Computed values

| formula | space group | system | functional | remark | result |
|---|---|---|---|---|---|
| hafnium zirconate (HfZrO₄) | Pc | complex formed by a hydrogen interstitial defect and strontium replacing hafnium, defect with net charge -1 in the polar orthorhombic polymorph, (001) planes occupied alternately by hafnium and zirconium | r2SCAN meta-GGA | - | net atomic charge from Bader analysis for one Hf atom 3.0 Å from the center of the defect 2.64 e; net atomic charge from Bader analysis for one O atom 3.1 Å from the center of the defect -1.34 e; net atomic charge from Bader analysis for one O atom 3.2 Å from the center of the defect -1.35 e; average net Bader charge of 3 oxygen atoms at a distance of 3.5 Å from the defect centre -1.33 e; net atomic charge from Bader analysis for one Zr atom 3.8 Å from the center of the defect 2.65 e; net atomic charge from Bader analysis for one Hf atom 4.1 Å from the center of the defect 2.64 e |
| aminated monoclinic HfO₂(001) with 3.8 × 10¹⁴ cm⁻² bridging NH₂ and 3.8 × 10¹⁴ cm⁻² bridging OH | - | surface Hf atom (bonded to 6 O and N, and to F of the adsorbate; 1.4 Å below the adsorbate-free surface's top heavy atom) beside reacted XeF2 (split into Xe (with no bond to the surface) and 2 × F (on Hf)), θ = 0.95 nm⁻² | r2SCAN on r2SCAN+rVV10 geometries | the surface is metastable, as it has a lower form; other products may be lower | Q_Bader of Hf (ground state) 2.68 e; Bader charge on core-ionised Hf, counting the hole's positive charge 2.81 e |
| fluorinated β-Ga₂O₃(010) with 2.9 terminal and 8.7 bridging F per nm² | - | Hf atom (in Cl3Hf; bonded to 3 Cl, and to 3 F of the surface) of reacted HfCl4 (split into Cl3Hf (on F and Ga) and Cl (on Ga)), θ = 0.73 nm⁻² | r2SCAN on r2SCAN+rVV10 geometries | the surface is metastable, as it has a lower form; other products may be lower | Q_Bader of Hf (ground state) 2.54 e; Bader charge on core-ionised Hf, counting the hole's positive charge 2.62 e; increase in the adsorbate's Bader electron population with the core hole (an overestimate of the charge transfer) 0.29 |
| an extra Hf atom in amorphous Ni60Nb40 | - | relaxed from the largest voids, mean over sites | r2SCAN meta-GGA | a learned potential made the glass | Hf Bader charge in the transition state for the lowest-barrier migration hop 1.34 e; Bader volume of Hf at the saddle point of the lowest-barrier hop 14.0 Å3; magnetic moment on Hf at the transition state for the lowest-energy-barrier hop 0 μB; d_min(Hf–X), X = any atom, at the lowest-energy-barrier saddle point 2.44 angstrom |